Computed values

A Ga atom (neighbours O at 1.82, 1.84, 1.84 and 1.88 Å; nearest metal Zn at 3.01 Å; 4.8 Å from the defect) at an O vacancy (charge +1; the missing O was bonded to 2 Ga and 1 Zn; nearest metals Ga at 1.8 Å, Zn at 2.2 Å, Ga at 2.9 Å, Zn at 2.9 Å and Ga at 3.2 Å) in amorphous Ga-Zn mixed oxide with a molar Ga-to-Zn ratio of 1:1 was studied in LAK on r2SCAN geometries (remark: not checked against measurements; a learned potential made the glass; the isotropic part lacks core polarization; this form is never the stable one in HSE06), where its ⁶⁹Ga isotropic HFC constant equals 45.6 MHz, its smallest-magnitude principal value of the ⁶⁹Ga hyperfine tensor equals 42.4 MHz, its intermediate-magnitude principal value of the ⁶⁹Ga hyperfine tensor equals 43.0 MHz and its largest-magnitude principal component of the gallium-69 hyperfine interaction equals 51.4 MHz.

Within HSE06 on r2SCAN geometries, a Ga atom (neighbours O at 1.88, 1.88 and 1.89 Å; nearest metal Ga at 2.80 Å; 2.16 Å from the defect) with the most spin in its sphere at an O vacancy holding one H (charge 0; as H on metal; the missing O was bonded to 3 Ga; nearest metals Ga at 1.7 Å, Ga at 2.2 Å, Ga at 2.4 Å, Ga at 3.1 Å and Zn at 3.5 Å) in amorphous Ga-Zn oxide (Ga:Zn = 5:1) (remark: not checked against measurements; a learned potential made the glass; this method's Ga and In couplings were 30 to 70% too small in two measured radicals; the isotropic part lacks core polarization; this form is never the stable one in HSE06) is found to have a ⁶⁹Ga isotropic HFC constant of 3895 MHz, a smallest-magnitude principal value of the ⁶⁹Ga hyperfine tensor of 3814 MHz, an intermediate-magnitude principal value of the ⁶⁹Ga hyperfine tensor of 3816 MHz and a largest-magnitude principal component of the gallium-69 hyperfine interaction of 4054 MHz.

A Ga atom (neighbours O at 1.81, 1.87, 1.90, 1.97 and 2.21 Å; nearest metal Ga at 2.81 Å; 4.44 Å from the defect) at an O vacancy (charge +1; the missing O was bonded to 3 Ga; nearest metals Ga at 1.7 Å, Ga at 2.3 Å, Ga at 3.1 Å, Ga at 3.3 Å and Ga at 3.6 Å) in non-crystalline Ga2O3 was studied in HSE06 on r2SCAN geometries (remark: not checked against measurements; a learned potential made the glass; this method's Ga and In couplings were 30 to 70% too small in two measured radicals; the isotropic part lacks core polarization; this form is never the stable one in HSE06), where its ⁶⁹Ga isotropic HFC constant equals 52.1 MHz, its smallest-magnitude principal value of the ⁶⁹Ga hyperfine tensor equals 51.2 MHz, its intermediate-magnitude principal value of the ⁶⁹Ga hyperfine tensor equals 52.1 MHz and its largest-magnitude principal component of the gallium-69 hyperfine interaction equals 53.1 MHz.

Within HSE06 on r2SCAN geometries, a Ga atom (neighbours O at 1.79, 1.86 and 1.93 Å; H at 1.63 Å; nearest metal Ga at 3.28 Å; 1.63 Å from the defect) at an O vacancy holding one H (charge 0; as H on metal; the missing O was bonded to 2 Ga and 1 Zn; nearest metals Zn at 1.8 Å, Ga at 1.9 Å, Ga at 1.9 Å, Zn at 3.2 Å and In at 3.3 Å) in amorphous InGaZnO4 (remark: not checked against measurements; a learned potential made the glass; it may ionize in a larger cell; this method's Ga and In couplings were 30 to 70% too small in two measured radicals; the isotropic part lacks core polarization; this form is never the stable one in HSE06) is found to have a ⁶⁹Ga isotropic HFC constant of 81.8 MHz, a smallest-magnitude principal value of the ⁶⁹Ga hyperfine tensor of 73.7 MHz, an intermediate-magnitude principal value of the ⁶⁹Ga hyperfine tensor of 75.3 MHz and a largest-magnitude principal component of the gallium-69 hyperfine interaction of 96.3 MHz.

Within HSE06 on r2SCAN geometries, a Ga atom (neighbours O at 1.82, 1.83, 1.83 and 1.85 Å; nearest metal Zn at 3.03 Å; 4.66 Å from the defect) at an O vacancy holding one H (charge 0; as H on metal; the missing O was bonded to 3 Ga; nearest metals Ga at 1.7 Å, Ga at 1.7 Å, Ga at 2.0 Å, Ga at 3.3 Å and Zn at 3.4 Å) in amorphous Ga-Zn mixed oxide with a molar Ga-to-Zn ratio of 2:1 (remark: not checked against measurements; a learned potential made the glass; this method's Ga and In couplings were 30 to 70% too small in two measured radicals; the isotropic part lacks core polarization; this form is never the stable one in HSE06) is found to have a ⁶⁹Ga isotropic HFC constant of 37.2 MHz, a smallest-magnitude principal value of the ⁶⁹Ga hyperfine tensor of 35.2 MHz, an intermediate-magnitude principal value of the ⁶⁹Ga hyperfine tensor of 35.6 MHz and a largest-magnitude principal component of the gallium-69 hyperfine interaction of 40.7 MHz.

Within LAK on r2SCAN geometries, a Ga atom (neighbours O at 1.81, 1.83 and 1.85 Å; nearest metal Zn at 2.80 Å; 1.88 Å from the defect) with the most spin in its sphere at an O vacancy (charge +1; the missing O was bonded to 1 Ga and 2 Zn; nearest metals Zn at 1.8 Å, Ga at 1.9 Å, Zn at 2.3 Å, Zn at 3.5 Å and Zn at 3.6 Å) in amorphous In-Ga-Zn oxide (In:Ga:Zn = 1:1:4) (remark: not checked against measurements; a learned potential made the glass; the isotropic part lacks core polarization; this form is never the stable one in HSE06) is found to have a ⁶⁹Ga isotropic HFC constant of 970 MHz, a smallest-magnitude principal value of the ⁶⁹Ga hyperfine tensor of 909 MHz, an intermediate-magnitude principal value of the ⁶⁹Ga hyperfine tensor of 911 MHz and a largest-magnitude principal component of the gallium-69 hyperfine interaction of 1091 MHz.